{"compound": "CF3COOH on H-precovered Co(0001) at one monolayer, H in fcc hollows", "system": "coverage 1.19 per nm², intact", "method": "r2SCAN+rVV10", "remark": "at best metastable, as a reacted form is lower in r2SCAN+rVV10", "shortest nonbonded distance from adsorbate O to surface Co [Å]": 3.40, "largest change in C-F bond length on adsorption [Å]": 0.004, "largest change in C-O bond length on adsorption [Å]": 0.003, "largest change in O-H bond length on adsorption [Å]": 0.003}